First-principles data

crystal & space group & functional & calculated band-gap energy [eV] & experimental value \\
\hline
Sc₂RuIn & Fm3̄m & DFT-PBE & 0.00 & - \\
Ti₃Pd₅ & P4/mmm & DFT-r2SCAN & 0.00 & - \\
CaCdHf2O6 & Pmn21 & DFT-HSE06 & 4.91 & - \\
CdBr2 & R-3m & HSE06+D3 & 1.61 & - \\
LiBeH₃ & P1̄ & DFT-r2SCAN & 5.07 & - \\
Rb₂MgCdBr₆ & P4/m & an optimally tuned hybrid with spin-orbit coupling & 4.85 & - \\
ScCrO₃ & R3̄ & r2SCAN+rVV10 & 2.86 & - \\
LaTaO4 & C2/c & DFT-PBE & 4.14 & - \\
Sb & Imma & r2SCAN+rVV10 & 0.00 & Sb (amorphous): band gap = 0.1 eV \\
WCo2Pd2 & C2/m & DFT-r2SCAN & 0.00 & - \\
Fe₄Rh₅Sb & C2/m & DFT-PBE & 0.00 & - \\
AcSI & R3̄m & HSE06 with spin-orbit coupling & 3.92 & - \\